* Pd_ad on Pd-terminated Pd₂Si(11-20) (Fe₂P type), ideal bulk truncation, energetically most favorable termination: DFT (r2SCAN) (remark: not checked against measurements; a lower path may exist; this ideal face wouldn't be stable in equilibrium; the crystal distorts easily, so it may depend on the cell) magnitude of the imaginary phonon frequency at the diffusion saddle point, across [001] 0.9 THz
* the Si adatom on Si-terminated fluorite CoSi2(311), ideal cut, lowest-energy termination: DFT (r2SCAN) (remark: not checked against measurements; this ideal face wouldn't be stable in equilibrium) TS imaginary frequency, magnitude, [0-11] direction 1.1 THz
* Zr vacancy on Si-terminated C49 ZrSi2(021), non-reconstructed surface: DFT (r2SCAN) (remark: not checked against measurements; its lowest form is Si vacancy plus Si on Zr's site; a lower path may exist; a lower form of the defect may exist; may not be converged with the cell's size; another, rearranged cut of this plane is lower; this ideal face wouldn't be stable in equilibrium) TS imaginary frequency, magnitude, [100] direction 2.7 THz